compound & symmetry & theory & result \\
\hline
Bi$_2$Pb$_3$Se$_4$Te$_2$ & R-3m & r2SCAN+rVV10 & in-plane (ab) electron effective mass 0.13 m₀; m$_e$*[001] 0.30 m₀ \\
C16H10CrO6S & P21/m & r2SCAN+rVV10 & b-axis electron effective mass 20 m₀ \\
Ba$_5$Mn$_4$O$_{21}$Sm$_8$ & I4/m & r2SCAN+U & in-plane (ab) electron effective mass 7.3 m₀; m$_e$*[001] 1.2 m₀ \\
C$_6$H$_{18}$Cl$_2$N$_2$O$_2$Zn & P2$_1$ & r2SCAN+rVV10 & m$_e$*[001] 0.54 m₀; b-axis electron effective mass 0.64 m₀; electron effective mass perpendicular to the bc plane 0.69 m₀ \\